First-principles data

crystal & space group & case & theory & result \\
\hline
NiCu$_{2}$N & P4/mmm & - & r²SCAN & shear modulus 40 GPa; tensile modulus 110 GPa \\
copper metasilicate (CuSiO$_{3}$) & P4/m & (1 2 0) surface & r2SCAN+U+rVV10 & γ$_{surf}$ 0.2 J/m2 \\
CuP$_{15}$ & P2$_{1}$/c & - & r²SCAN & ρ 2.50 g cm⁻³; E$_{coh}$ per atom 3.46 eV atom⁻¹ \\
AuCu3Te2 & No. 214 & - & r2SCAN+rVV10 & volume 19 Å³/atom \\
BiScSnO$_{6}$ & P4$_{2}$nm & - & r2SCAN+rVV10 & ρ 6.89 g cm⁻³; energy relative to competing phases 27 meV per atom; E$_{coh}$ per atom 5.12 eV atom⁻¹ \\
Zr$_{5}$N$_{7}$ & C2/m & - & r²SCAN & formation energy per atom -1.6 eV atom⁻¹ \\
LaY$_{3}$N$_{4}$ & P4/nmm & - & r²SCAN & formation energy per atom -1.8 eV atom⁻¹ \\
sulvanite-type copper niobium sulfide & - & start: r²SCAN, carriers: holes & G₀W₀@r2SCAN & hole mass m$_{h}$ at the G_0W_0 level (min. over directions) 1.04 m_e; G0W0 hole effective mass along the heaviest direction 1.04 m_e; assured G0W0 hole DOS effective mass 1.26 m_e; G0W0 Fermi surface complexity factor for holes 1.3; assured Fermi surface complexity factor for holes from G0W0 1.3 \\
Tl$_{2}$Cu$_{7}$Mg$_{16}$Al$_{7}$Se$_{32}$ & Amm2 & - & r2SCANh & calculated band gap 1.3 eV \\
thorium pyrophosphate (ThP$_{2}$O$_{7}$) & P2$_{1}$2$_{1}$2$_{1}$ & - & r²SCAN & magnetization M 0.0 μB/atom \\
YSn$_{4}$ & I4/m & - & r²SCAN & formation energy per atom -0.3 eV atom⁻¹ \\
Li$_{2}$AgI$_{3}$ & Cmc2$_{1}$ & - & r2SCAN+rVV10 & volume 33 Å³/atom \\